DFT results

a free-standing (110) film of 12 cation layers cut from tetragonal (P42/nmc) Hf0.5Zr0.5O2, indexed on a 3.6 × 3.6 × 5.2 Å cell, Hf and Zr in alternate planes, bare by r2SCAN+rVV10 (remark: the same calculation in HSE06 missed its lab check; it may have no barrier to the lower form; only metastable; the k-mesh can miss a band edge) => ionization energy from the bulk VBM averaged over both surfaces 7.96 eV
t-ZrO2 (110) slab in vacuum (P42/nmc, 6 cation layers), indexed on a 3.6 × 3.6 × 5.2 Å cell, with 1 × (3 O replaced by 2 N) on each face per 26 Å² cell by one-shot HSE06 on r2SCAN+rVV10 orbitals and geometries (remark: not checked against measurements; it may have no barrier to the lower form; only metastable; the k-mesh can miss a band edge) => ionization energy averaged over both surfaces 7.37 eV, electron affinity averaged over both surfaces 3.27 eV, theoretical band gap (counting any surface states) 4.09 eV